According to GGA-PBEsol, Li₂AuP (0001) (space group P6₃/mmc) (d_slab = 15.6 Å) has a theoretical band gap of 0.00 eV.

According to r²SCAN, neutral hydrogen at an interstitial site (Hᵢ) in FeB-type TiSi (space group Pnma) (supercell size: 32 atoms) has a largest shift of a host atom of 0.074 Å.

According to rev-vdW-DF2, MoWS₄ (space group P6̄m2) (biaxially strained by -1% in the (0001) plane) has a lattice constant a of 3.119 Å and a lattice constant c of 12.46 Å.

At the optB88-vdW level, Rh2O3(II)-type Al₂O₃ (010) (d_slab = 9.6 Å) shows an electron affinity of 4.20 eV. Experimentally, Al2O3 (phase not stated) has an electron affinity of 1.92 eV.

At the r²SCAN level, Hg2ZnTe2S (space group Cm) shows a volume of 29.7 Å³/atom.

At the HSE level, Bi substituting for W in a sheet of WTe2 (under -0.75% of biaxial strain in its plane, 14.3% Bi) (remark: doubtful: the step to a band edge, which was taken from another method's bands, may not hold here) shows a theoretical gap between filled and empty levels of 0.000 eV.

According to r²SCAN, a film with its surfaces parallel to the (112̄0) planes of MgZnSe₂ (~10 Å thick) has an electron affinity of 3.37 eV.

At the GGA-PBEsol level, a neutral silicon monovacancy (V_Si) (site 1 of 5) in Si₅C (space group P6̄m2) (supercell size: 36 atoms) shows a density of states within about 0.4 eV of the Fermi level of 0.224 states/eV per atom.

At the LDA level, the (11-20) surface of PtAu (space group P-6m2) (9.7 Å film) shows a work function of 5.29 eV.

According to GGA-PBE, Hf2SnSiO8 (space group I-4m2) has a theoretical band gap of 3.43 eV.

At the PET-OMat-S+D3(BJ) (machine-learned potential) level, a neutral gallium interstitial (Gaᵢ) in GaAlP₂ (space group R3m) (28-atom supercell, elemental reference states) shows a defect formation energy of 3.19 eV.

At the PET-OMat-S (machine-learned potential) level, BiSb3SeTe5 (space group Cm) (remark: without LO-TO splitting) shows a top optical phonon of 163 cm-1.

According to GGA-PBEsol, GeNiSi (110) (space group F4̄3m) (d_slab = 5.9 Å) has a work function of 4.88 eV.

At the r²SCAN level, indium on the niobium site (In_Nb) in NbMoS₄ (space group P6̄m2) (sublattice concentration 1/4) (remark: doubtful: it includes the strain energy of another functional's geometry) shows a substitution energy of 4.10 eV.

According to PBEsol+D3(BJ), the (0001) surface of alpha-quartz SiO2 (space group P3221) (11.0 Å film) (remark: doubtful: it includes the strain energy of another functional's geometry) has a surface energy of 2.41 J/m2. Measurements on SiO2 (quartz, P3121) find a mean surface energy of 0.78 J/m² (powder).

According to HSE03, Ba₂Sn (010) (space group Pnma) (d_slab = 11.4 Å) has an electron affinity of 2.11 eV.